Computed values

We ran r²SCAN + SOC on holes in CaPtSi3 (I4mm) (remark: The undoped crystal's own electrons and holes change the coefficient by 10 μV/K or more up to 10²¹ per cm³ at 300 K, up to 10²¹ at 600 K and up to 10²¹ at 900 K, and the second set's often at heavier doping and lower temperature too. Those values, of which some even have their sign reversed, hang on the overlap, and on giving electrons and holes the same relaxation time) and found that its Seebeck coefficient at 300 K (doping 1e+18 per cm³) is -1 μV/K, its Seebeck coefficient at 300 K (doping 1e+19 per cm³) is -1 μV/K, its Seebeck coefficient at 300 K (doping 1e+20 per cm³) is -1 μV/K and its Seebeck coefficient at 300 K (doping 1e+21 per cm³) is -1 μV/K. When Ga₅Pd₂Sr (Immm, #71) is calculated with r²SCAN, the plasma energy is 5.2 eV, the root mean square Fermi speed is 0.87 ×10⁶ m/s, the states of both spins at Fermi level is 0.26 per eV per atom, the electron phonon coupling lambda is 0.53, the transport electron phonon coupling is 0.54 and the phonon energy below which half of the transport coupling lies is 8.5 meV. We ran r²SCAN+rVV10 on Sn₄SrSe₈ (R3̄m, #166) and found that its rms displacement along one axis at 0 K (Sr) is 0.050 Å, its rms displacement along one axis at 0 K (Sn) is 0.042 Å and its rms displacement along one axis at 0 K (Se) is 0.048 Å. When electron transport in In₂Sc₄O₉ (P3̄c1, #165) is calculated with HSE06 + SOC, the highest power factor over relaxation time (300 K) is 2.8 ×10¹⁰ W/(m K² s), the highest power factor over relaxation time (600 K) is 7.9 ×10¹⁰ W/(m K² s) and the highest power factor over relaxation time (900 K) is 14 ×10¹⁰ W/(m K² s). When CuNb2O6 (Pbcn) (at 300 K) is calculated with r²SCAN, the median free path (heat carriers) is 21 nm, the median speed (heat carriers) is 3.0 km/s and the median lifetime (heat carriers) is 6.6 ps. When BeZnSe₂ (P4̄m2, #115) is calculated with r²SCAN, the largest Pockels coefficient is 1.07 pm/V, the largest n3r is 15.6 pm/V and the largest n3r over the permittivity along the field is 1.80 pm/V. When Ni₂MgAsO₆ (P1, #1) (for T = 600 K) is calculated with r²SCAN+U, the lattice thermal conductivity within one 100 nm grain (a) is 5.3 W/(m K), the lattice thermal conductivity within one 100 nm grain (b) is 5.5 W/(m K) and the lattice thermal conductivity within one 100 nm grain (c) is 4.9 W/(m K). We ran r²SCAN on CaMg₂N₂ (calcium magnesium nitride) (P3̄m1, #164) (for T = 600 K) and found that its lattice thermal conductivity within one 100 nm grain (a) is 6.3 W/(m K), its lattice thermal conductivity within one 100 nm grain (b) is 6.3 W/(m K) and its lattice thermal conductivity within one 100 nm grain (c) is 5.2 W/(m K). We ran r²SCAN+U on MnMgAg₂O₄ (P2/m, #10) (for T = 300 K) and found that its lattice thermal conductivity is 25 W/(m K), its isotopically pure lattice thermal conductivity is 26 W/(m K), its lattice thermal conductivity in 100 nm grains is 15 W/(m K), its lattice thermal diffusivity is 9.4 mm²/s, its isochoric heat capacity is 2.69 MJ/(m³ K) and its heat capacity weighted anharmonic linewidth percent of frequency is 0.77. When HfMnCu₂S₄ (I4̄2m, #121) is calculated with r²SCAN, the mean on site force constant (Cu) is 58 N/m, the mean on site force constant (Mn) is 106 N/m, the mean on site force constant (Hf) is 271 N/m and the mean on site force constant (S) is 149 N/m. We ran r²SCAN+U on VMgLa₂O₆ (P2₁/c, #14) and found that its rms displacement at 298 K (V, a) is 0.059 Å, its rms displacement at 298 K (V, b) is 0.060 Å, its rms displacement at 298 K (V, c) is 0.060 Å, its rms displacement at 298 K (O, a) is 0.081 Å, its rms displacement at 298 K (O, b) is 0.087 Å and its rms displacement at 298 K (O, c) is 0.080 Å. We ran r²SCAN on VCdO₃Cl (Pnma, #62) (for T = 300 K) and found that its frequency below which heat is carried in 100 nm grains (50%) is 85 cm-1 and its frequency below which heat is carried in 100 nm grains (90%) is 528 cm-1. When DySeO₃Cl (Pnma, #62) (for T = 600 K) is calculated with r²SCAN, the median free path (heat carriers) is 8.8 nm, the median speed (heat carriers) is 2.2 km/s and the median lifetime (heat carriers) is 2.8 ps. We ran HSE06 + SOC on hole carriers in NbSbO₄ (Pnna, #52) and found that its Seebeck coefficient at 600 K (doping 1e+18 per cm³) is 730 μV/K, its Seebeck coefficient at 600 K (doping 1e+19 per cm³) is 532 μV/K, its Seebeck coefficient at 600 K (doping 1e+20 per cm³) is 333 μV/K and its Seebeck coefficient at 600 K (doping 1e+21 per cm³) is 139 μV/K. We ran r²SCAN on ScY₃O₆ (Cmc2₁, #36) and found that its volume is 13.5 Å³/atom. We ran r²SCAN+rVV10 on InZnAsTe (R3m, #160) and found that its highest mode slope is 5.8 cm-1/GPa, its highest mode Gruneisen parameter is 1.39, its least Gruneisen parameter of modes from 50 cm-1 is 0.8 and its bulk modulus is 56 GPa.